Task: estimate the LAK on r2SCAN geometries result for a Zn atom (bonded to 3 O and 1 H; to 4 O without the defect; 1.72 Å from the defect) at an O vacancy holding one H (charge -1; as H on metal; the missing O was bonded to 2 In and 2 Zn; nearest metals Zn at 1.7 Å, Zn at 1.9 Å, In at 2.7 Å, In at 2.7 Å and Ga at 3.2 Å) in amorphous InGaZnO4 generated with a cooling rate of 270 K/ps (remark: such values missed their lab check; a learned potential made the glass; metals trap two of the electrons, and in HSE06 such forms are almost never as stable as charge +1; includes a lasting rearrangement of the glass).
Answer: quadrupole coupling C_Q of ⁶⁷Zn 28.8 MHz

Task: estimate the r²SCAN result for a Zn atom (bonded to 4 O at 1.98 to 2.01 Å) in a-In-Zn-O (cation ratio In:Zn = 1:3) (defect-free, quenched sample 4) (remark: such values missed their lab check; a learned potential made the glass).
Answer: quadrupole coupling C_Q of ⁶⁷Zn 26.1 MHz and field-gradient asymmetry η 0.35